Computed values

formula, symmetry, system, functional, result
La3SbAs2, Immm, -, GGA-PBEsol, mean density of states in a window of roughly ±0.2 eV centred on EF 0.144 states/eV per atom; shear modulus (VRH average) 37.46 GPa; VRH Young's modulus 94.38 GPa; νH 0.260; vL (polycrystal) 4.275 km s⁻¹; transverse acoustic velocity vT in polycrystalline form 2.436 km s⁻¹
BaCaMg, I4mm, at the lattice parameters of BaCaZn, rMS-RPBEl, mean density of states in a window of roughly ±0.2 eV centred on EF 1.108 states/eV per atom; mean Fermi velocity ⟨vF⟩ 3.219 10⁵ m/s
SrNiSnGe2, I4mm, -, HSE, mean density of states in a window of roughly ±0.2 eV centred on EF 0.301 states/eV per atom
Ba2CuAuO4, P4/mmm, -, HSE, mean density of states in a window of roughly ±0.2 eV centred on EF 0.310 states/eV per atom; shear modulus (VRH average) 28.83 GPa; VRH Young's modulus 70.15 GPa; elastic stiffness coefficient c11 81.30 GPa; elastic stiffness coefficient c12 0.72 GPa; elastic stiffness coefficient c13 26.15 GPa
SrMgPtGe2, I-4m2, -, GGA-PBEsol, mean density of states in a window of roughly ±0.2 eV centred on EF 0.333 states/eV per atom; shear modulus (VRH average) 46.10 GPa; VRH Young's modulus 115.8 GPa; elastic stiffness coefficient c11 131.8 GPa; elastic stiffness coefficient c12 39.31 GPa; elastic stiffness coefficient c13 56.07 GPa
SrAl, Cmcm, -, AM05, mean density of states in a window of roughly ±0.2 eV centred on EF 0.921 states/eV per atom; mean Fermi velocity ⟨vF⟩ 3.137 10⁵ m/s
FrLiCuPo2, I-4m2, -, HSE, mean density of states in a window of roughly ±0.2 eV centred on EF 0.336 states/eV per atom; elastic stiffness coefficient c11 20.86 GPa; elastic stiffness coefficient c12 23.76 GPa; elastic stiffness coefficient c13 15.16 GPa; elastic stiffness coefficient c33 31.64 GPa; elastic stiffness coefficient c44 14.74 GPa
BaNiRhGe2, I-4m2, -, vdW-DF3-opt1, mean density of states in a window of roughly ±0.2 eV centred on EF 0.645 states/eV per atom